First-principles data

Crystal & Method & Remark & Result \\
\hline
potassium chloride (100) deposited on GeAsSe(001) & r2SCAN+rVV10 & - & work of separation 0.198 J/m²; shortest distance across 3.35 Å; interface dipole -0.264 eV \\
barium oxide (100) deposited on strontium disulfide (112), fit 3 & r2SCAN+rVV10 & - & work of separation 0.625 J/m²; shortest distance across 2.45 Å; interface dipole -1.61 eV \\
lanthanum oxybromide (001) deposited on praseodymium oxychloride (001) & r2SCAN+rVV10 & - & work of separation 0.574 J/m²; shortest distance across 3.32 Å; interface dipole 0.0105 eV \\
lead telluride (110) deposited on indium antimonide (110), fit 2 & r2SCAN+rVV10 & - & work of separation 0.796 J/m²; shortest distance across 2.91 Å; interface dipole -0.219 eV \\
barium tungstate (001) deposited on tricalcium tungstate (001) & r2SCAN+rVV10 & - & work of separation 1.42 J/m²; shortest distance across 2.09 Å; interface dipole 1.77 eV \\
Bi₂TeO₆(010) deposited on t-HfO₂(100) & r2SCAN+rVV10 & - & work of separation 2.12 J/m²; shortest distance across 2.04 Å; interface dipole 1.53 eV \\
P6422 TaSi2(10-10) on Fm-3m CdF2(110) & r2SCAN+rVV10 & this method failed a lab check: work of separation & work of separation 2.10 J/m² \\
potassium fluoride (100) deposited on lanthanum oxychloride (001) & r2SCAN+rVV10 & - & work of separation 0.175 J/m²; shortest distance across 3.15 Å; interface dipole -0.380 eV \\
lanthanum oxychloride (001) deposited on magnesium heptaboride (010) & r2SCAN+rVV10 & - & work of separation 0.403 J/m²; shortest distance across 2.42 Å; interface dipole -0.0411 eV \\
monoclinic hafnium oxide (111̄) deposited on HgCdTe₂(001) [zincblende (100)] & r2SCAN+rVV10 & - & work of separation 0.363 J/m²; shortest distance across 2.56 Å; interface dipole 0.0169 eV \\
Fm-3m LiBr(100) on R-3m YOF(0001) & r2SCAN+rVV10 & - & work of separation 0.273 J/m²; shortest distance across 1.91 Å; interface dipole 0.775 eV \\
hexagonal cadmium sulfide (112̄0) deposited on cesium lead fluoride (110) & r2SCAN+rVV10 & - & work of separation 0.376 J/m²; shortest distance across 2.21 Å; interface dipole 0.868 eV \\
molybdenum trioxide (100) deposited on potassium trisulfide (110) & r2SCAN+rVV10 & - & work of separation 0.304 J/m²; shortest distance across 2.60 Å; interface dipole 2.36 eV \\
Pnma Li3PO4(110) on P42/mnm SnO2(101) & r2SCAN+rVV10 & - & work of separation 1.26 J/m²; shortest distance across 1.84 Å; interface dipole -0.861 eV \\
Cu₂SnTe₃(010) deposited on t-ZrO₂(001), fit 3 & r2SCAN+rVV10 & this method failed a lab check: work of separation & work of separation 0.274 J/m² \\
lutetium(0001) deposited on calcium fluoride (111) & r2SCAN+rVV10 & this method failed a lab check: work of separation & work of separation 0.844 J/m² \\
Nb₃B₄(001) deposited on ytterbium disilicide (112̄1) & r2SCAN+rVV10 & - & work of separation 3.19 J/m²; shortest distance across 2.22 Å \\
strontium titanate (110) deposited on copper scandium oxide (112̄2), fit 3 & r2SCAN+rVV10 & - & work of separation 1.69 J/m²; shortest distance across 1.85 Å; interface dipole 0.437 eV \\
nickel(001)/hafnium oxide (210) (polar orthorhombic hafnia type) interface & r2SCAN+rVV10 & this method failed a lab check: a work of adhesion's change between two substrates & work of separation 1.67 J/m²; work of adhesion (at most twice the metal's surface energy) 1.67 J/m²; contact angle 115 degrees \\
Pm-3m RbCaF3(100) on I4/mmm Ca4P2O(001) & r2SCAN+rVV10 & - & work of separation 1.06 J/m²; shortest distance across 2.59 Å; interface dipole -1.90 eV \\
I41/amd ScPO4(100) on Fm-3m PbS(110) & r2SCAN+rVV10 & - & work of separation 0.759 J/m²; shortest distance across 2.36 Å; interface dipole 0.834 eV \\
indium monoselenide (0001) [P6₃/mmc] deposited on bismuth diselenide (101̄) & r2SCAN+rVV10 & - & work of separation 0.200 J/m²; shortest distance across 3.10 Å; interface dipole -0.335 eV \\
ditantalum boride (101) deposited on boron(101̄1) & r2SCAN+rVV10 & this method failed a lab check: work of separation & work of separation 4.80 J/m² \\
Fm-3m Pt(110) on Fm-3m CdO(100), fit 2 & r2SCAN+rVV10 & this method failed a lab check: work of separation & work of separation 1.70 J/m² \\